First-principles data

At the r2SCAN level, G-phase Ge7Ni16Zr6 shows a number of electrons in occupied 4d states per Zr atom of 3.1, a normalized first moment of the occupied Zr 4d projected density of states about E_F of -2.48 eV, a number of electrons in occupied 3d states per Ni atom of 8.9, a normalized first moment of the occupied Ni 3d projected density of states about E_F of -2.17 eV, a number of electrons in occupied 4s states per Ge atom of 1.4 and a normalized first moment of the occupied Ge 4s projected density of states about E_F of -10.05 eV.

At the r2SCAN level, YAu2Ga2 (space group I4/mmm) shows an optical absorption per unit volume of a small spherical particle in water between 400 and 700 nm of 17 μm²/μm³ and an optical absorption per unit volume of a small spherical particle in water between 700 and 1350 nm of 6.5 μm²/μm³.

According to r²SCAN+U, CrGeO6V (space group P42nm, #102) has an in-plane (ab) hole effective mass of 3.8 mₑ and an effective hole mass along the crystallographic c axis of 14 mₑ.

According to r2SCAN, Co2NbTa2W (space group Fmm2, #42) has a number of electrons in occupied 3d states per Co atom of 7.8 and a normalized first moment of the occupied Co 3d projected density of states about E_F of -2.29 eV.

According to r2SCAN, Al3CeNi2 (space group P6/mmm, #191) has an average partial charge on cerium by Bader partitioning of 1.39 e, an average partial charge on nickel by Bader partitioning of -1.95 e and an average partial charge on aluminum by Bader partitioning of 0.84 e.

At the r2SCAN level, CuRuScZn (space group Pmmm, #47) shows an unscreened Drude plasma frequency ħω_p of 3.56 eV, a minimum Drude plasma frequency over polarization directions of 3.07 eV, a lowest plasmon energy of 13.94 eV, a −ε_1/ε_2 at 633 nm of 0.05, an opaque-surface solar absorptance α_sol of 40 % and a luminous transmittance of a 10 nm thick film of 19 %.

According to r2SCAN, Mg7Sb (space group Fm-3m, #225) has a L* of 91, an a* of -3, a yellowness (b*) of -2 and a CIELAB chroma C* of 3.

According to r2SCAN, ordered V3In0.5Ga0.5 (space group Pm-3, #200) has a shortest V–V bond length of 2.39 angstrom, a V–Ga nearest-neighbor distance of 2.74 angstrom and a V–In nearest-neighbor distance of 2.77 angstrom.

According to r2SCAN, Ba(ClO4)2 (space group Fddd) has a hole mass along the b-axis of 5.3 mₑ and an a-axis hole effective mass of 6.2 mₑ.

According to r2SCAN, Ca2NbN3 (space group C2/c) has an n-type DOS effective mass of 0.99 mₑ, an electron effective density of states (Nc) at 300 K of 2.5e+19 cm⁻³, an E_CB2 − E_CB1 of 0.56 eV, a hole effective mass of 0.64 mₑ, a density of states effective mass of holes of 0.83 mₑ and an effective valence band density of states (300 K) of 1.9e+19 cm⁻³.

At the r²SCAN+rVV10 level, Ca3PbTe4 (space group Cmmm) shows a conduction-band effective mass of 0.42 mₑ.

According to r2SCAN, the 237Np Mössbauer effect in CaF8Na2Np (space group I-4m2, #119) has an isomer shift (IS) at the Np site relative to NpAl2 of -5 mm/s.

At the r²SCAN+rVV10 level, KRuP (space group P4/nmm) shows a reflectance (λ = 450 nm) of 30 %, a reflectance (λ = 550 nm) of 36 %, a reflectance (λ = 633 nm) of 31 % and a reflectance (λ = 650 nm) of 30 %.

According to r²SCAN+rVV10, AgBaSeTe2Y (space group Cmcm, #63) has an occupied Te 5s band centre relative to the VBM of -10.58 eV, a number of electrons in occupied 5p states per Te atom of 4.9, an occupied Te 5p band centre relative to the VBM of -2.05 eV, a number of electrons in occupied 4p states per Se atom of 5.0 and an occupied Se 4p band centre relative to the VBM of -2.80 eV.

At the r²SCAN+rVV10 level, AsOF (space group P21) shows a C44 of 27.3 GPa, a C55 of 6.0 GPa, a C66 of 10.3 GPa, a C15 of -1.6 GPa, a C25 of -5.5 GPa and a C35 of -8.0 GPa.

At the r²SCAN+rVV10 shifted to the HSE06 gap level, Tl3ErI6 (space group C2) shows a refractive index (589 nm, 35° from c) of 2.25, a n(589 nm) at 12° from the a axis of 2.35 and a refractive index along the b axis at 589 nm of 2.38.

At the r²SCAN+U+rVV10 level, Cl6CrCs2Rb (space group Fm-3m, #225) shows a highest zero-field quadrupole resonance frequency of the Cl nuclei of 10.7 MHz.

According to r²SCAN+rVV10, TlInGe2Cl8 (space group P-1) has an E_f of -1.12 eV per atom.

According to r2SCAN, fcc copper has an average partial charge on copper by Bader partitioning of 0.00 e.

At the r2SCAN level, CLi2O7PSb (space group P21/m, #11) shows a number of electrons in occupied 5s states per Sb atom of 1.6, an occupied Sb 5s band centre relative to the VBM of -6.20 eV, a number of electrons in occupied 5p states per Sb atom of 1.5, an occupied Sb 5p band centre relative to the VBM of -4.14 eV, a number of electrons in occupied 2p states per C atom of 1.4 and an occupied C 2p band centre relative to the VBM of -6.47 eV.

According to r²SCAN+rVV10, HgS4SiSr (space group Ama2, #40) has a cell volume per atom of 23.8 Å^3/atom.

According to r2SCAN, Al2CoLa8 (space group C2/m, #12) has an E_f of -0.18 eV per atom.

According to r²SCAN+U, manganic phosphate (MnPO4) (space group C2/c, #15) has an energy above the hull (EAH) of 0.0 meV/atom and a density ρ of 3.76 g cm⁻³. Experimentally, MnPO4 (purpurite, Pnma) has a density of 3.4 g/cm³.

At the r2SCAN level, Fe4MoTi5 (space group P4/mmm, #123) shows a bulk elastic modulus of 199 GPa.